HISS predicts that a Si dangling bond (backed by three O) near the interface of SiO2 on Si0.75Ge0.25(110) strained to Si (4.3 Å into the amorphous SiO2 from interface 2) (remark: one site in one model; the same calculation in HSE06 missed its lab check) has an ε(+1/0) − E_VBM, Si₀.₇₅Ge₀.₂₅ of 0.79 eV.